DFT results

Dy2O2(SO4) (space group C2/c) was studied in DFT (r2SCAN), where its modulus of rigidity equals 55 GPa and its elastic modulus equals 146 GPa.
monoclinic SrAg2MnV2O8 (space group C2/c, #15) was studied in r2SCAN+U, where its modulus of rigidity equals 22 GPa and its elastic modulus equals 58 GPa.
orthorhombic Nd2MgO4 (space group Pnma, #62) was studied in DFT (r2SCAN), where its modulus of rigidity equals 50 GPa and its elastic modulus equals 125 GPa.
tetragonal ordered Mg0.25Cd0.25Zn0.5Se (space group I-42m, #121) was studied in DFT (r2SCAN), where its modulus of rigidity equals 22 GPa and its elastic modulus equals 58 GPa.
Within DFT (r2SCAN), trigonal Dy3P2Se (space group P-3m1, #164) is found to have a modulus of rigidity of 62 GPa and an elastic modulus of 151 GPa.
tetragonal Mn3Pd5 (space group P4/mmm, #123) was studied in DFT (r2SCAN), where its modulus of rigidity equals 60 GPa and its elastic modulus equals 160 GPa.
Within DFT (r2SCAN), orthorhombic ZnSO3 (space group Pnma, #62) is found to have a modulus of rigidity of 46 GPa and an elastic modulus of 119 GPa.
Hf2Mn3Ni (space group R-3m) was studied in DFT (r2SCAN), where its modulus of rigidity equals 92 GPa and its elastic modulus equals 218 GPa.